| Formula | Space group | System | Theory | Remark | Result |
|---|---|---|---|---|---|
| 1L-Ga2Te3 (α-In2Se3 type) | - | in a form that is polar, but stacked as AbBaC, on the polar form's lattice | r2SCAN+rVV10 | not checked against measurements; the gap closes away from the polar form, so it's sensitive to the k-mesh; the polar form is unstable | ΔE_tot w.r.t. the polar polymorph 13.82 meV per 5-atom cell |
| dimerized Ge(100) (2×1) with a monolayer of H, one on each dimer atom | - | C atom (in C9H24HfN3; bonded to 3 H and N; one of 3 alike) of the adsorbed product of the step Ge-H* + Hf(NEtMe)4 → Ge-Hf(NEtMe)3* + HNEtMe, adsorbed at an areal density of 0.78/nm² | PBEsol ΔSCF on r2SCAN+rVV10 geometries | not checked against measurements; the product may have lower forms | C 1s core-level shift (CLS) vs. C bonded to 3 H and N in gas-phase TEMAH, averaged over 4 such atoms -0.70 eV |
| Al adatom on freestanding 1L b-Sb (buckled antimonene) | - | - | DFT-HSE06 | depends on the cell's size; not checked against measurements | neutral-state formation energy with face-centred cubic aluminum as the reference phase 1.20 eV |
| clean TiN(100) | - | Si atom (in C4H12NSi; bonded to 2 H and N, and to N of the surface) of the adsorbed product of the step SiH2(NEt2)2 → SiH2(NEt2)* + NEt2*, adsorbed at an areal density of 0.86/nm² | r2SCAN ΔSCF on r2SCAN+rVV10 geometries | not checked against measurements; the program warned about the relaxation's electronic state; the product may have lower forms | initial-state part of the Si 2p3/2 shift (relative to Si bonded to 2 H and 2 N in gaseous SiH2(NEt2)2, after adding the adsorbate-free surface's work function) 1.01 eV |
| F/a-Al2O3 at 7.2 F atoms nm⁻² | - | Si atom (in Cl2HSi; bonded to H and 2 Cl, and to O of the surface) of reacted SiHCl3 (split into Cl2HSi (on O) and Cl (on Al)), adsorbed at an areal density of 0.90/nm² | r2SCAN ΔSCF on r2SCAN+rVV10 geometries | not checked against measurements; one small patch, and a learned potential made the glass; the surface is metastable, as it has a lower form; other products may be lower | shift in silicon 2p3/2 binding energy from that of silicon bonded to H and 3 Cl in SiHCl3 vapour -0.46 eV; initial-state contribution to the Si 2p3/2 core-level shift relative to Si bonded to H and 3 Cl in gaseous SiHCl3 0.46 eV; final-state (screening) contribution to the Si 2p3/2 binding-energy shift relative to Si bonded to H and 3 Cl in gaseous SiHCl3 -0.92 eV |
| (101)-oriented alpha-cristobalite SiO2 with 4.9 Q3 Si-OH surface sites per nm² | - | band of the Si-O stretch of OH bonded to Hf and Si (mixed with the torsion of OH bonded to Si; 2 modes per cell) at the reacting site after the step O-HfCl3* + H2O → O-HfCl2(OH)* + HCl (earlier: HfCl4 binds at O-H and loses Cl as HCl), in-plane cell area of 1.6 nm² | rev-vdW-DF2 | the product may have lower forms | average length of the stretching bonds 1.689 Å |
| H2O2 adsorbate on the clean (111) surface of platinum | - | non-dissociative adsorption, θ = 0.94 nm⁻² | RPBE | the same calculation in r2SCAN+rVV10 missed its lab check; at best metastable, as a reacted form is lower in r2SCAN+rVV10 | adsorption energy E_ads (negative = exothermic) -0.04 eV |
| otherwise H-terminated Si(111) | - | band of the antisymmetric Si-H stretch of SiH3 bonded to Si (one mode per cell) at the reacting site after the step Si2H6(g) → Si2H5* + H* (at two neighbouring top atoms (bare Si and bare Si)), in-plane cell area of 1.2 nm² | DFT-PBEsol | the product may have lower forms | average length of the stretching bonds 1.498 Å |
| beta-Si3N4 | P6_3/m | rhenium dopant on a silicon site (Re_Si), charge 0, spin 1/2, about Cs symmetry, nucleus: Si with 4 N at 1.72 to 1.73 Å, 5.28 Å from the atom with the most spin, mean of 2 alike | r2SCAN on HSE06 geometries | the isotropic part lacks core polarization | Si-29 contact hyperfine constant -3.04 MHz; b(²⁹Si) (A∥ = a + 2b) -0.32 MHz |
| added oxygen atom in amorphous Cu50Ta50 | - | averaged over cells, tunneling neglected | PBEsol + harmonic transition-state theory on rescaled r2SCAN geometries and vibrations | not checked against measurements; the glass itself settled at a site, which makes this unsure; a most stable site has a host atom moved to another place, and a lower one may have been missed; for H in metallic glasses such barriers are mostly above the measured ones; a learned potential made the glass; may be off by several orders of magnitude | common logarithm of the diffusion coefficient D (m² s⁻¹) at 25 °C -37.8; common logarithm of the diffusion coefficient D (m² s⁻¹) at 100 °C -31.6; common logarithm of the diffusion coefficient D (m² s⁻¹) at 400 °C -20.5 |
| amorphous In-Zn oxide (In:Zn = 1:2) | - | O atom (bonded to 1 In and 3 Zn; 3.35 Å from the defect) at an O vacancy (charge 0; the missing O was bonded to 2 In and 2 Zn; nearest metals In at 1.8 Å, Zn at 1.8 Å, Zn at 2.5 Å, In at 2.7 Å and Zn at 3.1 Å) | HSE06 on r2SCAN geometries | such values missed their lab check; a learned potential made the glass; the sign means little, as η is near 1 | nuclear quadrupole coupling constant C_Q of ¹⁷O -2.10 MHz |
| baddeleyite-type HfO2 | - | technetium atom occupying a hafnium lattice site, charge +2, spin 1/2, about C1 symmetry, nucleus: O with 1 Tc at 1.98 Å and 2 Hf at 2.10 to 2.12 Å, 1.98 Å from the atom with the most spin | r2SCAN on HSE06 geometries | - | ¹⁷O quadrupole coupling constant -4.96 MHz; net unpaired spin inside the atomic Voronoi polyhedron 0.014 electrons |
| amorphous Ta2O5 | - | reaction Ta-O + H2S → Ta-SH + H-O of one molecule with one Ta-O bond, at one 2.02 Å bond picked as typical, with the attacked Ta bonded to 6 O, and the leaving O to 2 Ta at an angle of 167° to the bond, at the transition state | r2SCAN+rVV10 | a learned potential made the glass; the attacked bond doesn't fully break | imaginary frequency ν‡ with the rest of the glass network frozen 643 cm-1; Ta(attacked)–O(leaving) distance 2.20 Å; separation between the Ta under attack and the incoming molecule's S 2.59 Å; internuclear distance r from the transferred H to the S of the attacking molecule 1.80 Å; d(O_leaving–H_transferred) 1.15 Å |
| amorphous In-Ga-O with In:Ga = 2:1 | - | O atom (neighbours In at 2.05 Å (which has 6 O), In at 2.12 Å (6 O), In at 2.17 Å (6 O), In at 2.65 Å (5 O); 2.75 Å from the defect) at an O vacancy (charge 0; the missing O was bonded to 2 In and 1 Ga; nearest metals In at 1.6 Å, Ga at 1.7 Å, In at 2.6 Å, In at 3.3 Å and In at 3.6 Å), broadened by 1 eV, energy scale aligned to the experimental peak of ZnO | LAK with a full core hole on r2SCAN geometries | such values missed their lab check; a learned potential made the glass | O K-edge absorption onset at a cross section of 0.25 Mb 531.14 eV; spectral centroid Ec of the oxygen K-edge absorption in the range 528 to 548 eV 538.17 eV; energy of the 1st of 3 peaks in the oxygen K-edge X-ray absorption spectrum 533.8 eV; photon energy of O K-edge absorption peak 2 of 3 536.7 eV; position of the 3rd of 3 oxygen K-edge X-ray absorption peaks 539.4 eV |
| amorphous In-Ga-O with In:Ga = 1:1 | - | O atom (neighbours Ga at 1.90 Å (which has 3 O), In at 2.16 Å (6 O), In at 2.20 Å (5 O); 4.43 Å from the defect) at an O vacancy holding one H (charge 0; as H on metal; the missing O was bonded to 1 In and 2 Ga; nearest metals Ga at 1.8 Å, In at 2.1 Å, Ga at 2.8 Å, In at 3.5 Å and Ga at 3.7 Å) | DFT-r2SCAN | not checked against measurements; a learned potential made the glass; it may ionize in a larger cell; this form is never the stable one in HSE06 | ¹⁷O a_iso -63.6 MHz; principal ¹⁷O HFCC (smallest in magnitude) -51.9 MHz; principal ¹⁷O hyperfine coupling constant of intermediate magnitude -52.2 MHz; principal ¹⁷O HFCC (largest in magnitude) -86.7 MHz |
| baddeleyite (ZrO2) | - | magnesium–germanium complex (Mg_Zr–Ge_Zr), charge -1, spin 1/2, about C1 symmetry, nucleus: Zr with 7 O at 2.01 to 2.33 Å, 2.16 Å from the atom with the most spin | PBEsol on HSE06 geometries | this charge is never the stable one | ⁹¹Zr nuclear quadrupole coupling constant (NQCC) -38.4 MHz; net unpaired spin inside the atomic Voronoi polyhedron -0.012 electrons |
| Zr(NMe2)4 adsorbed on a free monolayer of WSe2 | - | non-dissociative adsorption, θ = 0.66 nm⁻² | ωB97M-V//r2SCAN+rVV10 | not checked against measurements | adsorption energy E_ads (negative = exothermic) -0.93 eV |
| chlorine-terminated Ge(001)-2×1 surface | - | reaction SiH2Cl2(g) + Cl* → H* + SiHCl3(g) (exchange with a surface group; the two bonds swap partners) at a surface Sn atom next to Ge, A = 2.56 nm² per surface cell | rev-vdW-DF2//r2SCAN+rVV10 | not checked against measurements | Ea (relative to the adsorbed state) 1.18 eV; ΔETS with reactants at infinite separation as reference 0.95 eV; activation energy of the reverse reaction starting from the adsorbed products 1.35 eV; overall barrier height, largest energy difference between any state and a later, higher one, counting desorption 1.18 eV |
| amorphous oxide with a metal composition of In:Ga:Zn = 2:1:2 | - | In atom (with a share of the trapped electrons; neighbours O at 2.11, 2.17, 2.22 and 2.31 Å; nearest metal In at 2.84 Å; 2.1 Å from the defect) at an O vacancy with one H 2.9 Å away (charge -1; as H on metal; the missing O was bonded to 2 Ga and 1 Zn; the metals nearest to the vacant site are In at 2.1 Å, In at 2.1 Å, Zn at 2.2 Å, Zn at 3.3 Å and Ga at 3.4 Å) | DFT-r2SCAN | not checked against measurements; a learned potential made the glass; it may ionize in a larger cell; metals trap two of the electrons, and in HSE06 such forms are almost never as stable as charge +1; includes a lasting rearrangement of the glass; without the cell's charged background, about 0.2 eV higher per unit of positive charge; with the core hole its sign may differ | initial-state ΔBE(In 1s) vs. the In mean in the defect-free film 0.41 eV; initial-state In 1s core-level shift (CLS) from the same atom's binding energy in the pristine structure 0.30 eV |
| gas-phase abstraction Ti(N(CH3)2)2Cl2 + CH3 → Ti(N(CH3)2)2Cl + CH3Cl | - | - | transition-state theory with Eckart tunneling on ωB97M-V//ωB97X-D3(BJ) | not checked against measurements | log₁₀ of the second-order rate constant (cm³ molecule⁻¹ s⁻¹) in the infinite-pressure limit at 100 °C -25.4; log₁₀ of the second-order rate constant (cm³ molecule⁻¹ s⁻¹) in the infinite-pressure limit at 200 °C -22.9; log₁₀ of the second-order rate constant (cm³ molecule⁻¹ s⁻¹) in the infinite-pressure limit at 300 °C -21.3; log₁₀ of the second-order rate constant (cm³ molecule⁻¹ s⁻¹) in the infinite-pressure limit at 400 °C -20.1 |
| the reaction MoO2Br2* → MoO2Br* + Br* on Si-terminated tetragonal MoSi2(112) precovered with 19.4 Mo per nm² | - | 1.24 nm² cell | optB88-vdW//rev-vdW-DF2 | the same calculation in rev-vdW-DF2 missed its lab check on clean surfaces' barriers; the surface itself rearranges; the layer rearranges into a lower form than its reference; only an estimate, as no saddle converged; the clean surface's value is doubtful | ΔΔE_TS (covered − clean, each vs. gas phase) -4.43 eV |
| polar orthorhombic (Pca21) HfO2 with Sr on 3.12% of the cation sites and Mo on 3.12% of the cation sites | - | stress-free, one quasi-random Hf30SrMoO64 cell | r2SCAN+rVV10 | not checked against measurements | mean optical dielectric constant 4.85 |
| fluorinated rutile GeO2(110), with 5.6 terminal F and 5.6 bridging F per nm² | - | recoil ejection of O from the surface, O sitting 1.85 Å below the top atom, 3-fold coordinated to substrate Ge, kicked straight out along the normal, lateral cell area 1.07 nm², 0 K | PBEsol on r2SCAN geometries | not checked against measurements | E_removal (neutral O to infinite separation, unrelaxed) 7.82 eV |
| cadmoselite (CdSe) | - | rhenium dopant on a cadmium site (Re_Cd) | r2SCAN+rVV10 | this charge state isn't settled | QTAIM charge of the Re atom with the defect in the +2 charge state 0.97 e |
| inward migration of atomic hydrogen at the (111) surface of palladium | - | weakest-bound of 6 H adatoms per supercell (10.1 atoms/nm²), from its preferred subsurface site in the top 2.15 Å to its preferred site 2.15 to 4.3 Å below the surface, others still adsorbed | BEEF-vdW on rescaled rev-vdW-DF2 geometries | not checked against measurements | overall classical barrier height (ZPE excluded) 0.18 eV |
| hafnium interstitial in amorphous Ti35Al15N50 | - | seeded in the largest open-volume sites and relaxed, site-averaged | RPBE on r2SCAN geometries | the same calculation in r2SCAN missed its lab check; a learned potential made the glass; other atoms move most in some hops; single hops understate the barrier to diffusion | lowest single-hop migration barrier 1.95 eV |
| α-Ga2O3 (R-3c) with W on 6.25% of the Ga sites (2.6×10²¹ cm⁻³) | - | periodic array of neutral dopants, at the undoped r2SCAN lattice, no spin-orbit coupling | DFT-r2SCAN | not checked against measurements | conduction electron group velocity as a fraction of the undoped band's at the filling level for one electron per dopant atom, corrected for folding by the dopant superlattice 0.97; fraction of spectral weight remaining in the unfolded conduction band at the one-electron-per-dopant filling level 92 %; W contribution to the conduction band at the energy reached by filling it with one electron per dopant 3.4 %; replaced-atom character of the undoped conduction band at the energy corresponding to a filling of one electron per dopant 3.2 % |
| ZnTe (F-43m) with Cl on 3.12% of the Te sites (5.6×10²⁰ cm⁻³) | - | periodic array of neutral dopants, at the undoped r2SCAN+rVV10 lattice, no spin-orbit coupling | TASK on r2SCAN geometries | the same calculation in HSE06 missed its lab check | calculated doping-induced band gap change between the host-like band edges -0.275 eV |
| P in place of Hf at the 180° domain wall on (010) in polar orthorhombic (Pca21) Hf0.5Zr0.5O2 | - | with the tetragonal pattern reversed and the polar layers in register, which is locally Pbca, cations ordered in planes that alternate along c, charge +1, defect at (0, 0, 0) of the non-polar parent's cell, one defect per 53 Å² of wall | HSE06 on r2SCAN+rVV10 geometries | not checked against measurements; the defect partly reverses its neighbours; uncorrected for its images' field, which can attract the wall | binding energy of the defect to the domain wall, positive for attraction -0.039 eV; magnitude of the defect energy difference between the two domains 0.001 eV |
| GaP | - | antisite gallium on the phosphorus sublattice (Ga_P), charge -1, spin 1/2, about Cs symmetry, nucleus: Ga with 4 Ga at 2.35 to 2.52 Å, part of the defect and with the most spin | DFT-HSE06 | - | net unpaired spin inside the atomic Voronoi polyhedron 0.264 electrons; PAW-sphere s spin population of the atom 0.001 electrons; net p-electron spin within the atom's projector augmented-wave sphere 0.225 electrons; integrated d spin density inside the atomic PAW sphere 0.014 electrons |
| perovskite SrHfO3 with 6 Hf replaced by Sn in a supercell of 8 formula units | - | single quasirandom supercell, fully relaxed at zero pressure, P-1 phase, pseudocubic lattice parameters a ≤ b ≤ c | DFT-PBEsol | not checked against measurements | lattice parameter a 4.043 Å; lattice parameter b 4.051 Å; lattice parameter c 4.058 Å; volume per formula unit 66.47 Å³; average inter-octahedral bond angle at the shared anions 156.5 degrees; maximum lattice angle deviation from 90° 0.3 degrees |
| zircon (ZrSiO4) | - | silicon–oxygen divacancy (V_Si–V_O), charge -3, spin 1/2, about Cs symmetry, nucleus: Zr with 7 O at 2.00 to 2.36 Å, 3.71 Å from the atom with the most spin | PBEsol on HSE06 geometries | - | net unpaired spin inside the atomic Voronoi polyhedron 0.204 electrons |